{"compound": "(110) tetragonal MoPt5Cu4 surface", "space_group": "P4/mmm", "system": "3.9 Å thick", "method": "vdW-DF2", "density of states within about 0.2 eV of the Fermi energy [states/eV per atom]": 1.066}
{"compound": "W2Pt4Ni3", "space_group": "C2/m", "system": "(100) surface, 8.1 Å film", "method": "DFT-PBEsol", "density of states within about 0.2 eV of the Fermi energy [states/eV per atom]": 0.859}
{"compound": "HgCd2", "space_group": "I4/mmm", "system": "(001) surface, 4.3 Å film", "method": "DFT (LDA)", "density of states within about 0.2 eV of the Fermi energy [states/eV per atom]": 0.489}
{"compound": "rhombohedral SrRh2Zn", "space_group": "R-3m", "method": "vdW-DF2", "density of states within about 0.2 eV of the Fermi energy [states/eV per atom]": 0.774, "average band velocity magnitude at EF [10⁵ m/s]": 2.068}
{"compound": "orthorhombic Ba2CuO3", "space_group": "Immm", "method": "DFT-PBEsol", "density of states within about 0.2 eV of the Fermi energy [states/eV per atom]": 0.115}
{"compound": "(10-10) rhombohedral Sc4RhInGa2 surface", "space_group": "R-3m", "system": "6.8 Å thick", "method": "r²SCAN+SOC", "density of states within about 0.2 eV of the Fermi energy [states/eV per atom]": 0.660}
{"compound": "(101) tetragonal Co5InAl4 surface", "space_group": "P4/mmm", "system": "11.1 Å thick", "method": "optPBE-vdW", "density of states within about 0.2 eV of the Fermi energy [states/eV per atom]": 0.653, "largest on-site spin moment [μ_B]": 1.502}
{"compound": "(101) tetragonal TiHg surface", "space_group": "P4/mmm", "system": "14.4 Å thick", "method": "hybrid DFT (HSE06)", "density of states within about 0.2 eV of the Fermi energy [states/eV per atom]": 0.471, "spin polarization ratio near the Fermi energy [%]": -2.55, "largest on-site spin moment [μ_B]": 1.522}
{"compound": "La2Pd6B", "space_group": "P-3m1", "system": "(0001) surface, 15.9 Å film", "method": "DFT-PBEsol", "density of states within about 0.2 eV of the Fermi energy [states/eV per atom]": 0.327}
{"compound": "(10-10) hexagonal Ti2ZnAl3 surface", "space_group": "P63/mmc", "system": "4.4 Å thick", "method": "BEEF-vdW", "density of states within about 0.2 eV of the Fermi energy [states/eV per atom]": 0.859}
{"compound": "BaGa3", "system": "(10-11) thin film, ~7 Å thick", "method": "SOGGA", "density of states within about 0.2 eV of the Fermi energy [states/eV per atom]": 0.653}
{"compound": "PtAl4Si", "space_group": "R-3m", "system": "(10-10) surface, 4.9 Å film", "method": "hybrid DFT (HSE06)", "density of states within about 0.2 eV of the Fermi energy [states/eV per atom]": 0.144}
{"compound": "MgSc2Au2", "space_group": "P4/mbm", "system": "(100) surface, 19.1 Å film", "method": "hybrid DFT (HSE06)", "remark": "doubtful: the cells may differ in a second way, such as a distortion that only some of them made, so their differences needn't come from the stated change", "density of states within about 0.2 eV of the Fermi energy [states/eV per atom]": 0.503}
{"compound": "Nb4GaC2P", "space_group": "P-6m2", "method": "DFT (r2SCAN)", "density of states within about 0.2 eV of the Fermi energy [states/eV per atom]": 0.359}
{"compound": "Sr2IrGa2", "space_group": "C2/m", "system": "(010) surface, 6.5 Å film", "method": "HISS", "density of states within about 0.2 eV of the Fermi energy [states/eV per atom]": 0.364}
{"compound": "WPd8", "space_group": "I4/mmm", "method": "DFT (r2SCAN)", "density of states within about 0.2 eV of the Fermi energy [states/eV per atom]": 0.719}